Compound, Symmetry, System, Functional, Remark, Result, measured
HfO6Zr2, P-31m, -, MACE-MPA-0+D3(BJ) (machine-learned potential), without LO-TO splitting, highest optical phonon frequency at Γ 720 cm-1, -
As2BeMgP2Sn2, P1, +2% biaxial strain in the (001) plane, r2SCAN, -, strain energy 5.530 meV atom⁻¹; ⟨σ∥⟩ (tension positive) 1.834 GPa, -
Al4Ga2PdY, P4/mmm, -, MACE-MPA-0 (machine-learned potential), without LO-TO splitting, highest optical phonon frequency at Γ 302 cm-1, -
CoIrLaTi2, Cmcm, -, MACE-MPA-0 (machine-learned potential), -, V/N 19.0 Å³/atom, -
BiGe2Sr, P4/mmm, -, HSE06, -, lowest optical phonon frequency at Γ (imaginary shown as negative) -82.35 cm-1, -
GeRh2Zn, P4/mmm, -, HSE06, -, V/N 13.5 Å³/atom, -
AlEr2Ni2, Immm, -, HISS, -, calculated bandgap energy 0.00 eV, -
Zn5S4Te, R3m, at 4.5 GPa, M06, -, calculated minimum direct energy gap 1.820 eV, -
wurtzite AlAs, P63mc, -, PET-MAD-S 1.6 (machine-learned potential), -, average lattice thermal conductivity at 300 K 88.88 W/(m·K); κ_lat ⊥ c at 300 K 88.44 W/(m·K); lattice thermal conductivity κL along c at 300 K 89.77 W/(m·K); average lattice thermal conductivity of the isotopically pure crystal at 300 K 88.88 W/(m·K), "AlAs (F-43m): thermal conductivity 84 W/(m K) (bulk, approximate value); AlAs (sphalerite, F-43m): thermal conductivity 84 W/(m K) (300 K)"
BiO6SbZn2, R-3, -, PBEsol+U+D3(BJ), -, C13 101.8 GPa; C33 173.4 GPa; C44 56.18 GPa; Poisson's ratio (Voigt–Reuss–Hill average) 0.331; longitudinal sound speed in the polycrystalline material 5.537 km/s; S-wave velocity of the polycrystalline material 2.784 km/s, -
GaHfIr2, I4/mmm, -, PET-OMat-S (machine-learned potential), -, lowest optical phonon frequency at Γ (imaginary shown as negative) 115.5 cm-1, -
Mo4TaW3, Pmmm, -0.75% biaxial strain in the (100) plane, rev-vdW-DF2, -, electronic DOS in a window of about ±0.2 eV centered on the Fermi energy 0.522 states/eV per atom, -
TiSiC2, P63mc, at 20 GPa, r2SCAN, -, calculated bandgap energy 1.10 eV, -
RbKS, P4/nmm, -, SevenNet-0+D3(BJ) (machine-learned potential), -, arithmetic mean of the Voigt and Reuss shear moduli 9.91 GPa; Hill Young's modulus EH 25.38 GPa; C11 33.57 GPa; C12 11.97 GPa; C13 10.36 GPa; C33 41.50 GPa, -
CdLaLuO6Si, R3, -, BEEF-vdW, without LO-TO splitting, highest optical phonon frequency at Γ 680 cm-1, -
NiPtSi, P4/nmm, -, PBEsol, -, V/N 12.5 Å³/atom, -
As4MgWZn2, I-42m, -, PBEsol, -, V/N 23.4 Å³/atom, -
Mo2Nb, Cmmm, -, PBEsol, -, electronic DOS in a window of about ±0.2 eV centered on the Fermi energy 0.522 states/eV per atom; arithmetic mean of the Voigt and Reuss shear moduli 105.7 GPa; Hill Young's modulus EH 277.6 GPa; free-carrier plasma energy averaged over all directions 7.836 eV; direction-averaged ρλ 7.063 10⁻¹⁶ Ω m²; Poisson's ratio (Voigt–Reuss–Hill average) 0.313, -
NaTaN2, R-3m, -, GW (G0W0@PBE), -, calculated minimum direct energy gap 2.692 eV, -
RhTiZn, P-3m1, -, MACE-MPA-0 (machine-learned potential), -, lowest optical phonon frequency at Γ (imaginary shown as negative) 88.00 cm-1, -
Rh3V, R-3m, -, r2SCAN+SOC, -, electronic DOS in a window of about ±0.4 eV centered on the Fermi energy 0.683 states/eV per atom, -
CaNiPdSi2, I-4m2, -, MS2, -, calculated bandgap energy 0.00 eV, -
B6Hf2Y, P6/mmm, -, PET-OMAD-S (machine-learned potential), without LO-TO splitting, highest optical phonon frequency at Γ 775 cm-1, -
Ga2Ir3Zn, P4/mmm, -, vdW-DF, -, electronic DOS in a window of about ±0.2 eV centered on the Fermi energy 0.188 states/eV per atom, -